Computed values

At the r²SCAN+rVV10 level, H/Pd(111) with 5.1 H atoms nm⁻² adsorbed on the originally clean surface (lateral cell area of 0.79 nm²) (remark: its electronic state is in doubt; r2SCAN+rVV10's magnetism here may be an artefact; this method missed its lab check on level shifts) shows a work function (WF) of 5.40 eV and a modification-induced work function change, ΔΦ of 0.14 eV. At the transition-state theory on ωB97M-V//r²SCAN+rVV10 level, the reaction Mg(C5H5)2(g) → MgC5H5* + C5H5* (dissociative adsorption; MgC5H5 goes to the N atom and C5H5 to the Ga atom) at two top atoms that surface each other across a trough (bare Ga and bare N) on clean GaN(10-10) (1.32 nm² cell) (remark: r2SCAN+rVV10 missed its lab check on barriers; a higher saddle may lie on the way; a lower path may exist; crowded by its periodic images; the saddle covers only a later part of the step) shows a log₁₀ of the first-order rate constant for crossing the barrier from the start of the path, in s⁻¹, at 700 °C of 11.1, a log₁₀ of the first-order rate constant for crossing the barrier from the start of the path, in s⁻¹, at 900 °C of 11.5 and a log₁₀ of the first-order rate constant for crossing the barrier from the start of the path, in s⁻¹, at 1100 °C of 11.7.